DFT results

| Compound | Space group | System | Theory | Remark | Result | expt. |
|---|---|---|---|---|---|---|
| Ru2Si (ruthenium silicide) | Fm-3m, #225 | - | r²SCAN | - | compression modulus 236 GPa | - |
| MgCu2WN4 | I-42m | -3% uniaxial strain along [100] | v2-sregTM | - | mean density of states in a window of roughly ±0.2 eV centred on EF 0.625 states/eV per atom | - |
| BaGa2Se2Te2 | Cccm, #66 | - | HSE | - | cell volume per atom 33.1 Å^3/atom | - |
| Cr2TaHfC4 | P2/m | - | GGA-PBEsol | not the ground state | theoretical bandgap 0.00 eV | - |
| MnCo4Ga3 intermetallic | P4/mmm, #123 | - | GGA-PBEsol | - | cell volume per atom 11.4 Å^3/atom | - |
| Au4MnTe4 (gold manganese telluride) | I-42m, #121 | - | SCAN | doubtful: it includes the strain energy of another functional's geometry | ΔEf -0.20 eV atom⁻¹ | - |
| Fe2CoPt2Ni3 intermetallic | Pmmm, #47 | - | SevenNet-0 (machine-learned potential) | - | cell volume per atom 12.5 Å^3/atom | - |
| TiAu3 | Pmmn | - | r2SCAN+rVV10 | doubtful: it includes the strain energy of another functional's geometry | ΔEf -0.36 eV atom⁻¹ | - |
| MnFe2Sn intermetallic | P4/mmm, #123 | - | GGA-PBEsol | doubtful | ΔEf 0.09 eV atom⁻¹ | - |
| WHfTe4 (tungsten hafnium telluride) | Cm, #8 | - | HSE03 | - | mean density of states in a window of roughly ±0.2 eV centred on EF 0.533 states/eV per atom | - |
| Rb2TiBrCl5 | I4mm, #107 | +2.25% [110] uniaxial strain | PET-OMat-S (machine-learned potential) | - | cell volume per atom 31.1 Å^3/atom | - |
| Pd5Cu4 | I4/mmm | - | GGA-PBEsol | - | mean density of states in a window of roughly ±0.2 eV centred on EF 0.796 states/eV per atom; G_Hill 55.83 GPa; VRH Young's modulus 152.4 GPa; elastic constant C11 281.8 GPa; elastic constant C12 115.1 GPa; elastic constant C13 170.0 GPa | - |
| KHCO3 | P-1, #2 | - | HSE06+BSE | - | Eb^exc of the direct-exciton ground state 3.644 eV; n(589 nm) with excitonic effects 1.605 | - |
| Y3Lu3Ta2O14 (yttrium lutetium tantalum oxide) | C2, #5 | - | GGA-PBEsol | - | cell volume per atom 12.9 Å^3/atom | - |
| TiAl7 | Fm-3m | - | r²SCAN | - | mean density of states in a window of roughly ±0.2 eV centred on EF 0.605 states/eV per atom; elastic constant C11 144.3 GPa; elastic constant C12 80.49 GPa | - |
| MnNiSb2 (manganese nickel antimonide) | P-3m1, #164 | - | HSE | not the ground state | cell volume per atom 20.3 Å^3/atom | - |
| ordered Ta0.5Nb0.5CoAl2 | P-4m2, #115 | - | PET-OMat-S (machine-learned potential) | - | cell volume per atom 14.7 Å^3/atom | - |
| Pu2Ir intermetallic | P-62m, #189 | - | PBEsol+SOC | - | magnetization M 3.33 Bohr magnetons per atom | - |
| Sr3In2O6 (strontium indium oxide) | I4/mmm, #139 | -1.5% equibiaxial strain in (001) | r²SCAN | - | strain perpendicular to the (001) plane 1.098 % | - |
| ZnSiP2 | Pna21 | +0.75% uniaxial strain along [100] | HSE | - | theoretical minimum direct energy gap 2.377 eV; median optical transition energy 5.510 eV; E_strain 0.604 meV atom⁻¹; uniaxial tensile stress (negative in compression) 1.157 GPa | unstrained ZnSiP2 (I-42d): smallest direct gap 2.96 eV (300 K, electroreflectance) |
| CrSbS4 | - | sheet | GGA-PBEsol | not the ground state | mean density of states in a window of roughly ±0.4 eV centred on EF 0.398 states/eV per atom; near-EF spin polarization 63.37 %; maximum spin magnetic moment on a single atom 2.408 Bohr magnetons | - |
| YNiIn intermetallic | P63/mmc, #194 | - | PET-OMat-S (machine-learned potential) | - | frequency of the lowest Γ-point optical mode (negative values denote imaginary frequencies) 60.79 cm^-1 | - |
| Au3Al intermetallic | Immm, #71 | - | r²SCAN | - | reflectivity R(λ = 589 nm) 67.10 %; 589 nm refractive index 2.077; imaginary refractive index (589 nm) 3.972; imaginary refractive index (193 nm) 1.594 | - |
| Ta4Ru intermetallic | I4/m, #87 | - | GGA-PBEsol | without LO-TO splitting | highest Γ-point phonon frequency 200 cm^-1 | - |
| Cs3RbOCl2 | Immm | - | HSE | - | crystallographic density Dx 3.413 g/cm^3; mean distance to the closest neighbouring atom 3.024 angstrom; a-axis length 5.509 angstrom; b-axis length 5.734 angstrom; cell length c 17.59 angstrom; mean bond length between the Cl site and its 9 nearest neighbours 3.820 angstrom | - |
| FeTi2Ga2 intermetallic | P4/mbm, #127 | -3% equibiaxial strain in (001) | r²SCAN | doubtful | cell volume per atom 14.8 Å^3/atom | - |
| GeSb4S7 | P-3m1, #164 | - | rev-vdW-DF2 | - | elastic constant C33 43.08 GPa; elastic constant C44 24.38 GPa; VRH Poisson's ratio 0.228 | - |
| SbNO2F6 | Cmmm, #65 | P = 2 GPa | HSE06+D3 | - | theoretical minimum direct energy gap 6.107 eV; median optical transition energy 14.09 eV | - |
| ordered Cs0.2Na0.8Cl | Immm, #71 | - | r2SCAN+rVV10 | - | electron effective mass m* 0.43 mₑ | - |
| Al4N2PAs | R3m, #160 | - | GGA-PBEsol | - | mean density of states in a window of roughly ±0.2 eV centred on EF 0.128 states/eV per atom | - |
| Nb4W2CoAl intermetallic | R-3m, #166 | - | MACE-MPA-0 (machine-learned potential) | - | elastic constant C44 55.25 GPa; VRH Poisson's ratio 0.368; aggregate compressional wave velocity VP 5.192 km s⁻¹; transverse wave speed cT in a polycrystalline solid 2.373 km s⁻¹; elastic Debye temperature θD 314.8 K | - |
| TiTaNi2Al4 intermetallic | Pmm2, #25 | - | r²SCAN | - | mean density of states in a window of roughly ±0.2 eV centred on EF 0.607 states/eV per atom | - |